DFT results

compound  space group  functional  remark  alloy formation enthalpy from the P21/m parent compounds Sb2SSeTe and Bi2SSeTe [meV/atom]
BiSSbSeTe  #6  PET-OMat-S (machine-learned potential)  doubtful: it includes the strain energy of another functional's geometry  -1.038